{"compound": "CsSc2F7", "space_group": "Cmmm", "system": "Ti_Sc defect, 1 in 8", "method": "GGA-PBEsol", "M_tot per cell [μB]": 1, "largest on-site spin moment [μB]": 0.747}